| compound | case | functional | remark | result |
|---|---|---|---|---|
| clean GaAs(110) | reaction As2(g) → As2* (adsorption of a growth species), 1.35 nm² cell | r2SCAN+rVV10 | not checked against measurements | energy of adsorption (negative when energetically favourable) -1.27 eV |
| AlMe2Cl on the (100) face of bare TiC | intact molecule, surface coverage 0.82 nm^-2 | vdW-DF2 | the same calculation in r2SCAN+rVV10 missed its lab check | adsorption energy relative to ½ [AlMe2Cl]2 -0.81 eV |
| one HCl molecule on free-standing nanoporous graphene (one C6 ring removed, 6 pore-edge C atoms replaced by N) | - | rev-vdW-DF2 on r2SCAN+rVV10 geometries | r2SCAN+rVV10 missed its lab check on the few such cases measured | adsorption energy E_ads in the physisorbed state (negative when bound) -0.480 eV |
| AlMe2Cl adsorbed on fluorinated rutile TiO2(110), with 5.2 terminal F and 5.2 bridging F per nm² | coverage 0.87 per nm², intact | RPBE-D3//r2SCAN+rVV10 | not checked against measurements; its spin isn't that in which it was relaxed; the program warned about an electronic state; the gap nearly closes, so it's sensitive to the cell and method; depends on the slab's thickness; the surface is metastable, as it has a lower form; at best metastable, as a reacted form is lower in r2SCAN+rVV10 | adsorption energy relative to ½ [AlMe2Cl]2 -0.47 eV |
| AlMe2Cl adsorbed on fluorinated wurtzite ZnO(10-10), with 11.9 F per nm² | intact molecule, surface coverage 0.75 nm^-2 | RPBE-D3//r2SCAN+rVV10 | not checked against measurements; the surface is metastable, as it has a lower form; at best metastable, as a reacted form is lower in r2SCAN+rVV10; a bond of the surface opens | adsorption energy relative to ½ [AlMe2Cl]2 -0.99 eV |
| N_ad on the (110) face of Mo | N coverage 1.8 atoms/nm², lowest-energy site | rev-vdW-DF2 | this method missed its lab check on pure metals | binding energy of N to the surface with respect to gaseous NH3 minus 3/2 H2 (negative when exothermic) -1.00 eV |
| α-cristobalite SiO2(101) with 4.9 Si-CH3 per nm² and adsorbed AlCl3 | intact molecule, surface coverage 0.61 nm^-2 | r2SCAN+rVV10 | not checked against measurements | adsorption energy with respect to 1/2 Al2Cl6(g) -0.10 eV |
| AlCl3 adsorbed on amorphous Si3N4 with 4.3 F and 4.3 NH per nm² | coverage 0.86 per nm², intact | ωB97M-V//r2SCAN+rVV10 | not checked against measurements; one small patch, and a learned potential made the glass; the surface is metastable, as it has a lower form | adsorption energy with respect to 1/2 Al2Cl6(g) -1.08 eV |